Computed values

[a learned potential, at 300 K with vibrations, on a structure that the potential relaxed and DFT didn't] Zr3C2 (Fddd): MLIP atomic volume at room temperature with phonon contributions = 15.50 Å³/atom
[phonons alone in r2SCAN, at 300 K] La2CI (P6_3/mmc): electron mean free path at room temperature = 3.7 nm